DFT results

1. NaAuTe (F-43m): PET-MAD-S 1.6 (machine-learned potential) lowest optical phonon at the zone centre (negative if imaginary) 50.45 cm⁻¹